Calculated properties

[DFT-r2SCAN] HfIrSn (space group P6̄2m): ΔE_f = -0.75 eV atom⁻¹
[DFT-r2SCAN] MnAu12Zn3 (space group P-6m2): ΔE_f = -0.14 eV atom⁻¹